DFT results

Within r²SCAN with spin–orbit coupling, Fe2Ni2Pd2Pt in C2/m is found to have a magneto-crystalline anisotropy energy density K<sub>MCA</sub> of 0.37 MJ/m³, a magnetocrystalline anisotropy (MCA) of 0.054 meV per magnetic atom, an anisotropy field of 0.82 T, a magnetic hardness parameter of 0.60 and a theoretical maximum energy product of 259 kJ/m³.
Fe<sub>2</sub>Co<sub>5</sub> in #12 was studied in r²SCAN with spin–orbit coupling, where its magneto-crystalline anisotropy energy density K<sub>MCA</sub> equals 0.11 MJ/m³, its magnetocrystalline anisotropy (MCA) equals 0.0078 meV per magnetic atom, its anisotropy field equals 0.12 T, its magnetic hardness parameter equals 0.17 and its theoretical maximum energy product equals 210 kJ/m³.
NiPdPt2 in P4/mmm was studied in r²SCAN with spin–orbit coupling, where its magneto-crystalline anisotropy energy density K<sub>MCA</sub> equals 1.43 MJ/m³, its magnetocrystalline anisotropy (MCA) equals 0.50 meV per magnetic atom and its anisotropy field equals 8.6 T.
TiZnAl in #74 was studied in r²SCAN with spin–orbit coupling, where its magneto-crystalline anisotropy energy density K<sub>MCA</sub> equals 0.017 MJ/m³ and its magnetocrystalline anisotropy (MCA) equals 0.0048 meV per magnetic atom.
KNaMoBr<sub>6</sub> in #163 was studied in r²SCAN with spin–orbit coupling, where its magneto-crystalline anisotropy energy density K<sub>MCA</sub> equals -2.86 MJ/m³ and its magnetocrystalline anisotropy (MCA) equals -5.3 meV per magnetic atom.
Within r²SCAN with spin–orbit coupling, ScFe<sub>4</sub>B<sub>2</sub> in #65 is found to have a magneto-crystalline anisotropy energy density K<sub>MCA</sub> of 0.015 MJ/m³ and a magnetocrystalline anisotropy (MCA) of 0.0018 meV per magnetic atom.
Within r²SCAN with spin–orbit coupling, CoZn in #129 is found to have a magneto-crystalline anisotropy energy density K<sub>MCA</sub> of -0.31 MJ/m³ and a magnetocrystalline anisotropy (MCA) of -0.047 meV per magnetic atom.
Within r²SCAN with spin–orbit coupling, CrRu3P2 in Pmc21 is found to have a magneto-crystalline anisotropy energy density K<sub>MCA</sub> of 0.40 MJ/m³ and a magnetocrystalline anisotropy (MCA) of 0.20 meV per magnetic atom.